DFT results

| compound | space group | case | method | remark | formation energy [eV] |
|---|---|---|---|---|---|
| Na2Si2Se5 | Cmcm | neutral Si monovacancy (VSi) (site 2 of 2), 36-atom supercell, elemental reference states | PBEsol | - | 3.63 |
| RhIr3O8 | P2/m | neutral O monovacancy (VO) (site 2 of 4), 24-atom supercell, elemental reference states | PBE | - | 3.07 |
| Pb3Sn2S5 | C2/m | neutral Pb-on-S antisite defect (PbS) (site 1 of 3), 30-atom supercell, elemental reference states | PBEsol | doubtful | 2.46 |
| NbTi3Si4 | Pmmm | neutral Ti-on-Si antisite defect (TiSi) (site 1 of 2), 32-atom supercell, elemental reference states | PBE | - | 0.49 |
| WMoS2Te2 | P-6m2 | neutral Te-on-S antisite, 24-atom cell, from the pure elements | PET-MAD-S 1.6 (machine-learned potential) | doubtful: it includes the strain energy of another functional's geometry | 1.27 |
| ScAu3 | P6_3/mmc | neutral Sc monovacancy (VSc), 24-atom host supercell, Sc-rich regime | SevenNet-l3i5 (machine-learned potential) | - | 2.74 |
| NbMoCN | P3m1 | neutral Nb-on-Mo antisite, 36-atom cell, from the pure elements | PET-OMat-S (machine-learned potential) | - | -0.65 |
| HAlO2 | Cmc21 | neutral Al vacancy, 32-atom cell, from the pure elements | vdW-DF-C09 | doubtful: it includes the strain energy of another functional's geometry | 12.70 |
| Ge4Si3 | Cm | neutral Ge-on-Si antisite defect (GeSi) (site 6 of 6), 42-atom host supercell, Ge-rich regime | LDA | doubtful: it includes the strain energy of another functional's geometry | -0.03 |
| CuGaGe2O6 | R3 | neutral Cu monovacancy (VCu), 40-atom supercell, elemental reference states | LDA | - | -0.53 |
| W3MoSe4Te4 | P3m1 | neutral W monovacancy (VW) (next to 6 Se), 36-atom supercell, elemental reference states | optB88-vdW | doubtful: it includes the strain energy of another functional's geometry | 4.07 |
| ZnAl2SiO6 | P-3m1 | neutral Al-on-Zn antisite defect (AlZn), 40-atom supercell, elemental reference states | PBE+D3(BJ) | doubtful | -3.16 |